Calculated properties

- TiSn3Se8, 2D slab, uniaxial strain ε_yy = +0.75%, y in-plane and ⊥ shortest lattice vector: r²SCAN+D3(BJ) ionization potential 6.05 eV
- Ge2Bi2S5, 2D slab, in the unit cell of Ge2Bi2Se5: DFT (r2SCAN) ionization potential 6.06 eV
- Sn2ZrS6, 2D slab: MS0 ionization potential 7.03 eV
- GeBiSbSe4, 2D slab: DFT (r2SCAN) (remark: doubtful) ionization potential 5.84 eV
- Ge2SeTe, sheet, +1.5% uniaxial strain along a shortest lattice vector: hybrid DFT (HSE06) (remark: doubtful) ionization potential 4.42 eV
- CdSnSeTe, 2D slab, under an in-plane biaxial strain of +1%: MS2 (remark: doubtful) ionization potential 4.96 eV
- B2NSb, 2D slab, under an in-plane biaxial strain of +1.5%: DFT (LDA) ionization potential 4.77 eV
- SnInScTe4, sheet: TASK (remark: doubtful) ionization potential 4.69 eV
- TiS2, 2D slab, under an in-plane biaxial strain of +3%: DFT (r2SCAN) ionization potential 6.40 eV
- ordered SnSe0.75Te0.25, 2D slab: HSE12s ionization potential 4.62 eV
- CdBr2, 2D slab, uniaxial strain ε_yy = -1%, y in-plane and ⊥ shortest lattice vector: DFT-PBEsol ionization potential 7.13 eV
- PuCl3, 2D slab: DFT (r2SCAN) ionization potential 5.95 eV
- Sb2S3, 2D slab, uniaxial strain ε_xx = +0.8%, x ∥ shortest lattice vector: PBEsol+D3 ionization potential 5.54 eV
- YI3, 2D slab, in the unit cell of NpI3: hybrid DFT (HSE06) ionization potential 6.38 eV
- ordered SnSe0.5Te0.5, 2D slab: HSE12 ionization potential 4.21 eV
- Sn3S4Se2, sheet: DFT-PBEsol ionization potential 6.15 eV
- AgF, 2D slab, under an in-plane biaxial strain of +2%: LAK ionization potential 5.52 eV
- Sn2GeSe6, sheet, -1% biaxial strain in its plane: PBEsol+D3(BJ) ionization potential 5.59 eV
- Tl3Ga3Se4Te2, sheet: PBEsol+D3(BJ) (remark: doubtful) ionization potential 4.98 eV
- GaB3N2P2, 2D slab, uniaxial strain ε_yy = +2%, y in-plane and ⊥ shortest lattice vector: WC (remark: doubtful) ionization potential 5.15 eV
- MgCl2, sheet, +1% biaxial strain in its plane: WC ionization potential 8.32 eV
- PbI2, 2D slab, under an in-plane biaxial strain of -0.5%: DFT (r2SCAN) ionization potential 6.67 eV
- As5P, 2D slab, under an in-plane biaxial strain of +1.5%: hybrid DFT (HSE06) (remark: doubtful: the k-points may have missed a band edge, or a crossing of bands) ionization potential 4.54 eV
- ScSb3Se4Te2, 2D slab, uniaxial strain ε_yy = +3%, y in-plane and ⊥ shortest lattice vector: DFT (r2SCAN) (remark: doubtful) ionization potential 5.89 eV
- CdCl2, 2D slab: DFT (LDA) ionization potential 8.15 eV
- InSe, sheet, +1.6% uniaxial strain along a shortest lattice vector: PBEsol+D3(BJ) ionization potential 6.03 eV
- CdPb5O6, 2D slab: DFT-PBEsol (remark: doubtful) ionization potential 4.58 eV
- WMoS3Se, 2D slab, uniaxial strain ε_yy = +1%, y in-plane and ⊥ shortest lattice vector: WC (remark: doubtful) ionization potential 5.91 eV
- GeBiSbTe4, 2D slab: HLE17 (remark: doubtful) ionization potential 6.47 eV
- ordered As2S1.5Te1.5, 2D slab, under an in-plane biaxial strain of -3%: DFT (r2SCAN) (remark: doubtful) ionization potential 5.81 eV
- SnHgSe2, 2D slab: HSE06@PBE (remark: doubtful) ionization potential 5.31 eV
- C3NH5I, 2D slab, in the unit cell of C3NH5Br: DFT-PBEsol ionization potential 6.44 eV